First-principles data

According to harmonic transition-state theory on RPBE//rev-vdW-DF2, the reaction Ti(CH3)Cl3* → Ti(CH2)Cl3* + H* on Al-terminated Al3Ti(110) precovered with 3.6 CH3CH(CH2)CH3 per nm² (1.4 nm² cell) (remark: a lower path may have been missed; may be too fast, as any rise to the separated fragments isn't counted) has a log₁₀ of the reaction probability per gas-surface collision at 300 °C, without blocking by the layer of -26.8.
At the harmonic transition-state theory on r2SCAN+rVV10//rev-vdW-DF2 level, MoI4(ads) → MoI3(ads) + I(ads) on MoSi2(112) (tetragonal, Si termination, Mo precoverage 19.4 nm⁻²) (1.24 nm² cell) (remark: the same calculation in rev-vdW-DF2 missed its lab check on clean surfaces' barriers; the barrier may be too high, as the path starts above the reactants' lowest state; the surface itself rearranges; the layer rearranges into a lower form than its reference; only an estimate, as no saddle converged; may be too fast, as any rise to the separated fragments isn't counted; further bonds break past the saddle) shows a log10 of the reaction probability per gas-surface collision at 300 °C of 0.0.
At the harmonic transition-state theory on optB88-vdW//rev-vdW-DF2 level, CH3OH(ads) → CH2OH(ads) + H(ads) on acetylacetonate-covered Ir(111) (1.9 ligands/nm²) (1.61 nm² cell, acac: acetylacetonate) (remark: the same calculation in rev-vdW-DF2 missed its lab check on clean surfaces' barriers; any barrier to entering the layer is left out) shows a log₁₀ of the reaction probability per gas-surface collision at 300 °C, without blocking by the layer of -2.3.
According to harmonic transition-state theory on RPBE//rev-vdW-DF2, the reaction Si3H8* → SiH3SiH2* + SiH3* on Si-terminated tetragonal WSi2(112) precovered with 14.5 Si per nm² (1.24 nm² cell) (remark: the layer rearranges into a lower form than its reference; the search may have missed a lower arrangement of the layer) has a log10 of the reaction probability per gas-surface collision at 300 °C of -17.4.
According to harmonic transition-state theory on optB88-vdW//rev-vdW-DF2, the reaction Ru(C6H6)(chd)* → Ru(cyclo[CCHCHCHCHCH])(chd)* + H* on Ru(0001) precovered with 7.5 CO per nm² (1.59 nm² cell, chd: 1,3-cyclohexadiene) (remark: the same calculation in rev-vdW-DF2 missed its lab check on clean surfaces' barriers; any barrier to entering the layer is left out) has a log₁₀ of the reaction probability per gas-surface collision at 300 °C, without blocking by the layer of 0.0.
At the harmonic transition-state theory on RPBE//rev-vdW-DF2 level, the reaction Mo((CH3)3CN)2(N(CH3)2)2* → Mo((CH3)3CN)2(CH3NCH2)(N(CH3)2)* + H* on Mo(321) precovered with 9.0 NH per nm² (1.67 nm² cell) (remark: the layer rearranges into a higher form than its reference, and a lower one may exist; the search may have missed a lower arrangement of the layer; any barrier to entering the layer is left out; may be too fast, as any rise to the separated fragments isn't counted) shows a log₁₀ of the reaction probability per gas-surface collision at 300 °C, without blocking by the layer of -20.2.
At the harmonic transition-state theory on r2SCAN+rVV10//rev-vdW-DF2 level, the reaction Ru(C6H6)(chd)* → Ru(cyclo[CCHCHCHCHCH])(chd)* + H* on Al-terminated RuAl(100) precovered with 1.9 CH3CH(CH2)CH3 per nm² (1.61 nm² cell, chd: 1,3-cyclohexadiene) (remark: the same calculation in rev-vdW-DF2 missed its lab check on clean surfaces' barriers; the barrier may be too low, as DFT didn't follow the whole path; any barrier to entering the layer is left out; may be too fast, as any rise to the separated fragments isn't counted) shows a log₁₀ of the reaction probability per gas-surface collision at 300 °C, without blocking by the layer of -3.6.
According to harmonic transition-state theory on RPBE//rev-vdW-DF2, the reaction Si2H6* → 2 SiH3* on Si-terminated NbSi2(10-12) precovered with 9.1 Cl per nm² (1.53 nm² cell) (remark: the layer has a lower arrangement that the search missed; the surface itself rearranges; counts from the reactant's rearranged layer; the top may be too high, as its layer is in a higher form than the reactant's; the search may have missed a lower arrangement of the layer; may include a further rebuilding of the surface; getting through the layer probably has a higher barrier; only an estimate, as no saddle converged) has a log₁₀ of the reaction probability per gas-surface collision at 300 °C, without blocking by the layer of -29.9.
At the harmonic transition-state theory on RPBE//rev-vdW-DF2 level, the reaction Rh(CH2CHCHCH2)(Cp)* → Rh(CH2CHCCH2)(Cp)* + H* on Rh(111) precovered with 5.7 NH per nm² (1.57 nm² cell) (remark: may be too fast, as any rise to the separated fragments isn't counted) shows a log₁₀ of the reaction probability per gas-surface collision at 300 °C, without blocking by the layer of -31.6.
At the harmonic transition-state theory on rev-vdW-DF2 level, the reaction Al(C2H5)3* → Al(C2H5)2* + C2H5* on Al/Sc-terminated Al3Sc(111) precovered with 2.5 (MeCp) per nm² (2.03 nm² cell) (remark: this method missed its lab check on clean surfaces' barriers; the layer rearranges into a higher form than its reference, and a lower one may exist; may include a further rebuilding of the surface; any barrier to entering the layer is left out; may be too fast, as any rise to the separated fragments isn't counted) shows a log₁₀ of the reaction probability per gas-surface collision at 300 °C, without blocking by the layer of -10.2.
At the harmonic transition-state theory on RPBE//rev-vdW-DF2 level, SiCl4(ads) → SiCl3(ads) + Cl(ads) on Mo3Si(110) (Si termination, F precoverage 14.8 nm⁻²) (1.35 nm² cell) (remark: the layer has a lower arrangement that the search missed; the barrier may be too high, as the path starts above the reactants' lowest state; the surface itself rearranges; the layer rearranges into a higher form than its reference, and a lower one may exist; may include a further rebuilding of the surface; no saddle was found on the path) shows a log₁₀ of the reaction probability per gas-surface collision at 300 °C, without blocking by the layer of -36.3.
At the harmonic transition-state theory on RPBE//rev-vdW-DF2 level, the reaction Ti(CH3)2Cp2* → Ti(CH3)Cp2* + CH3* on Si-terminated C54-TiSi2(111) precovered with 3.9 N(CH3)2 per nm² (1.82 nm² cell) (remark: the search may have missed a lower arrangement of the layer; may be too fast, as any rise to the separated fragments isn't counted) shows a log₁₀ of the reaction probability per gas-surface collision at 300 °C, without blocking by the layer of -21.5.
According to harmonic transition-state theory on RPBE//rev-vdW-DF2, AlI3* dissociating to AlI2* + I* on Al/Ni-terminated NiAl(110) at 1.2 iPr-amd/nm² (1.64 nm² cell, iPr-amd: N,N'-diisopropylacetamidinate) (remark: no saddle was found on the path; may be too fast, as any rise to the separated fragments isn't counted) has a log₁₀ of the reaction probability per gas-surface collision at 300 °C, without blocking by the layer of -9.3.
At the harmonic transition-state theory on RPBE//rev-vdW-DF2 level, the reaction RhF6* → RhF5* + F* on Si-terminated MnP-type RhSi(011) (axes b < a < c) precovered with 20.2 Rh per nm² (1.58 nm² cell) (remark: may be too fast, as any rise to the separated fragments isn't counted) shows a log10 of the reaction probability per gas-surface collision at 300 °C of 0.0.
According to harmonic transition-state theory on RPBE//rev-vdW-DF2, the reaction Al(C2H5)3* → Al(C2H5)2* + C2H5* on Al-terminated γ-TiAl(110) precovered with 8.8 Cl per nm² (1.37 nm² cell) (remark: the surface itself rearranges; counts from the reactant's rearranged layer; the top may be too high, as its layer is in a higher form than the reactant's; the search may have missed a lower arrangement of the layer; may include a further rebuilding of the surface; the layer is metastable; any barrier to entering the layer is left out; may be too fast, as any rise to the separated fragments isn't counted) has a log₁₀ of the reaction probability per gas-surface collision at 300 °C, without blocking by the layer of -15.9.
According to harmonic transition-state theory on rev-vdW-DF2, dissociation of adsorbed SiH3N(CH3)2 into adsorbed SiH2N(CH3)2 and adsorbed H on Ni-terminated δ-Ni2Si(100), axes ordered b < a < c, at a CH2CHCH2 precoverage of 2.9 nm⁻² (1.05 nm² cell) (remark: this method missed its lab check on clean surfaces' barriers; the layer rearranges into a higher form than its reference, and a lower one may exist; may be too fast, as any rise to the separated fragments isn't counted) has a log₁₀ of the reaction probability per gas-surface collision at 300 °C, without blocking by the layer of 0.0.
According to harmonic transition-state theory on optB88-vdW//rev-vdW-DF2, the reaction Co(tmeda)Cl2* → Co(CH3N(CH2)CH2CH2N(CH3)CH3)Cl2* + H* on Si-terminated CoSi2(111) precovered with 8.1 Cl per nm² (1.49 nm² cell, tmeda: tetramethylethylenediamine) (remark: the same calculation in rev-vdW-DF2 missed its lab check on clean surfaces' barriers; the barrier may be far too high, as the path may not begin at the reactant's lowest pose; the surface itself rearranges; may be too fast, as any rise to the separated fragments isn't counted) has a log₁₀ of the reaction probability per gas-surface collision at 300 °C, without blocking by the layer of -18.0.
At the harmonic transition-state theory on rev-vdW-DF2 level, the splitting of surface-bound SiH3Cl into surface-bound SiH3 and Cl on the Ni/Si-terminated (111) face of NiSi already carrying 2.6 PF3 adsorbates per square nanometer (1.16 nm² cell) (remark: this method missed its lab check on clean surfaces' barriers; any barrier to entering the layer is left out) shows a log₁₀ of the reaction probability per gas-surface collision at 300 °C, without blocking by the layer of -6.0.
According to harmonic transition-state theory on rev-vdW-DF2, Si2H6(ads) → SiH3SiH2(ads) + H(ads) on TaSi2(10-12) (Si termination, Cl precoverage 9.2 nm⁻²) (1.53 nm² cell) (remark: this method missed its lab check on clean surfaces' barriers; the layer has a lower arrangement that the search missed; the surface itself rearranges; counts from the reactant's rearranged layer; the top may be too high, as its layer is in a higher form than the reactant's; may include a further rebuilding of the surface; the layer is metastable; no saddle was found on the path) has a log₁₀ of the reaction probability per gas-surface collision at 300 °C, without blocking by the layer of -16.0.